First-principles data

| compound | symmetry | case | method | remark | ionisation energy [eV] | measured |
|---|---|---|---|---|---|---|
| thortveitite-type cadmium pyrovanadate | - | (110) facet, 16.6 Å film | TPSS | - | 7.15 | - |
| AlIn2As3 | I-4m2 | (100) facet, 6.3 Å film | PBEsol | - | 5.01 | - |
| Pb4SSe2Te | Cm | freestanding sheet, 1 layer | rev-vdW-DF2 | doubtful | 4.66 | - |
| 3C-aluminum nitride | - | (110) facet, 4.6 Å film | HSE06@PBE | - | 6.11 | AlN (P63mc): ionisation energy = 9.5 eV (air-exposed epitaxial film, unchanged after sputter and anneal, synchrotron ARUPS) |
| LaNbO4 | I41/a | (001) surface, 5.8 Å film | optB88-vdW | - | 6.74 | - |
| Al4PAs3 | Cm | (010) surface, 4.0 Å film | PBEsol | - | 5.80 | - |
| corundum-type gallium oxide | - | (0001) facet, 4.5 Å film | PW91 | - | 6.26 | - |
| Zn2SnO4 | Pbam | (010) surface, 14.6 Å film | HSE06@PBE | - | 7.60 | Zn2SnO4 (Fd-3m): ionisation energy = 7.94 eV |
| wurtzite GaN | P63mc | (10-10) surface, 5.6 Å film | PBE | - | 5.71 | GaN (P63mc): ionisation energy = 7.5 eV (p-type; sum of electron affinity and band gap) |
| trigonal lithium niobate | - | (11-20) facet, 5.1 Å film | PBE | - | 6.31 | - |
| GeTiO3 | - | Li_Ge in a sheet, 1 in 6 | PBEsol | doubtful | 5.45 | - |
| In2PAs | R3m | (11-20) facet, 6.4 Å film | PBE+D4 | - | 5.01 | - |